Q: What does r2SCAN (on a learned potential's structures, which DFT didn't relax again where its forces were small, with any size correction from that potential's own relaxations) give for Ca3Al2Te2O12 (space group P1) (ion: Cu, by: interstitial, directions: 1)?
A: The migration barrier for interstitial Cu along the easiest path is 4.12 eV.

Task: estimate the r2SCAN (on a learned potential's structures, which DFT didn't relax again where its forces were small, with any size correction from that potential's own relaxations) result for hexagonal InLuO₃ (space group P6₃cm) (ion: Cu, by: interstitial, directions: 1).
Answer: migration barrier for interstitial Cu along the easiest path 0.74 eV

Task: estimate the PBEsol (on a learned potential's structures, which DFT didn't relax again where its forces were small, with any size correction from that potential's own relaxations) result for orthorhombic AlBeLuO₄ (space group Pnma) (ion: Cu, by: interstitial, directions: 1).
Answer: migration barrier for interstitial Cu along the easiest path 0.78 eV

Task: estimate the r2SCAN (on a learned potential's structures, which DFT didn't relax again where its forces were small, with any size correction from that potential's own relaxations) result for hexagonal perovskite Ta₄Ba₅O₁₅ (ion: Cu, by: interstitial, directions: 1).
Answer: migration barrier for interstitial Cu along the easiest path 1.70 eV

Q: What does r2SCAN (on a learned potential's structures, which DFT didn't relax again where its forces were small, with any size correction from that potential's own relaxations) give for orthorhombic Al₂O₃ (space group Pbcn) (ion: Cu, by: interstitial, directions: 1)?
A: The migration barrier for interstitial Cu along the easiest path is 0.45 eV.